Simulation summary

Q: What does r²SCAN give for an O atom (bonded to 3 In and 1 Zn at 2.07 to 2.24 Å) in amorphous InGaZnO4 (cooled at 270 K/ps) (defect-free, quenched sample 6) (remark: such values missed their lab check; a learned potential made the glass)?
A: The quadrupole coupling C_Q of ¹⁷O is -3.19 MHz and the field-gradient asymmetry η is 0.41.